Calculated properties

Y₂Ni₂Au (Cmmm) by DFT-r2SCAN => modulus of elasticity in shear 31.5 GPa, elastic modulus 85.6 GPa, Poisson ratio 0.36, mass per unit volume 8.59 g/cm^3, bulk modulus 99.4 GPa, universal elastic anisotropy (AU) 0.48
CrVMoO₇ (P1̄) by r²SCAN+U => average spin moment per Cr atom including induced moments 3 Bohr magnetons
Sr₄Al₆WO₁₆ (I4̄3m) by DFT-r2SCAN => mean Sr Bader volume 18.7 Å³, mean Al Bader volume 3.5 Å³, mean W Bader volume 12.3 Å³, mean O Bader volume 19.8 Å³
SrCa₅Bi₆ (P2/m) by r²SCAN+rVV10 => 400–700 nm absorption cross section per volume of a sphere in water in the small-particle limit 21 μm²/μm³, 700–1350 nm absorption cross section per volume of a sphere in water in the small-particle limit 6.4 μm²/μm³